{"compound": "CsLiTl2Br8", "space_group": "R32", "method": "r2SCAN+rVV10", "mean Bader charge on cesium atoms [e]": 0.87, "mean Bader charge on lithium atoms [e]": 0.92, "mean Bader charge on thallium atoms [e]": 1.07, "mean Bader charge on bromine atoms [e]": -0.49}